crystal, symmetry, functional, volume [Å3/atom]
Ge2Sb2Te2Se3, C2/m, vdW-DF3-opt2, 27.4
TiHfSe₃, R3m, r2SCAN+rVV10, 22.1
Y₂Si₅, I4₁/amd, r²SCAN, 19.5
Co₂UB, Cmcm, r²SCAN, 12.2